Computed values

ωB97M-V//r²SCAN+rVV10 run on α-cristobalite SiO2(101) with 4.9 single silanols per nm², reaction O-H* + Co(iPr-amd)2 → O-Co(iPr-amd)* + HiPr-amd (first ligand exchange; iPr-amd = N,N'-diisopropylacetamidinato), 1.63 nm² cell (remark: not checked against measurements) finished: reaction energy (from the separated reactants to the separated products) = -0.62 eV, reaction energy (from the separated reactants to the adsorbed products, before desorption) = -2.07 eV, desorption energy of the gaseous product = 1.45 eV
r²SCAN+rVV10 run on amorphous phase of GeS2, reaction S-S + NH3 → S-NH2 + H-S of one molecule with one S-S bond, typical single bond, r = 2.02 Å, attacked S (1 S, 1 Ge), leaving S (1 S, 1 Ge, 105° to the bond) (remark: this method missed its lab check on reaction energies; a learned potential made the glass) finished: reaction energy (from the free gas and the empty glass, negative if favourable) = 0.36 eV